- Co₄PSb₃Zr₄ in P4̄3m, no. 215: PBE (remark: without LO-TO splitting) top optical phonon 262 cm-1
- C₂Mg₂Ni₄RhRu in I4/mmm, no. 139: PET-OMat-S (machine-learned potential) (remark: without LO-TO splitting) top optical phonon 779 cm-1
- SnSi9 in I-4: SevenNet-0 (machine-learned potential) (remark: without LO-TO splitting) top optical phonon 415 cm-1
- CdMg₂O₆Zn₃ in Cm, no. 8: r2SCAN (remark: without LO-TO splitting) top optical phonon 594 cm-1